r²SCAN run on cubic LaMg2Ag (Fm-3m) finished: heat of formation = -0.1 eV/atom
r2SCAN+rVV10 run on trigonal Li2LaAgP2 (P3m1) finished: heat of formation = -1.0 eV/atom
r²SCAN run on hexagonal LaZnPb (P6_3/mmc) finished: heat of formation = -0.7 eV/atom
r²SCAN run on hexagonal diamond Sn (P63/mmc) finished: heat of formation = 0.0 eV/atom; vs measured: Sn (gray, Fd-3m): formation enthalpy -2.1 kJ/mol (298 K, relative to white Sn)
LAK run on orthorhombic K2P3 (Fmmm) finished: heat of formation = -0.6 eV/atom
r2SCAN+rVV10 run on orthorhombic Rb2Se3 (Cmc2_1) finished: heat of formation = -1.0 eV/atom
r²SCAN run on orthorhombic sodium trisilicate (Na2Si3O7) (Cmc2_1) finished: heat of formation = -2.8 eV/atom
PBE run on orthorhombic BaCaPb (Pnma) finished: heat of formation = -0.6 eV/atom
PBEsol run on monoclinic osmium dioxide (OsO2) (P2_1/c) finished: heat of formation = -1.0 eV/atom; vs measured: OsO2 (P42/mnm): formation enthalpy -70.4 kcal/mol (298 K)
r2SCAN+rVV10 run on monoclinic CuFeCl6 (P2/c) finished: heat of formation = -0.8 eV/atom
r2SCAN+U run on monoclinic Ni2Mn3F10 (C2/m) finished: heat of formation = -2.7 eV/atom
HSEsol run on cubic zinc thioaluminate (ZnAl2S4) (Fd-3m) finished: heat of formation = -1.2 eV/atom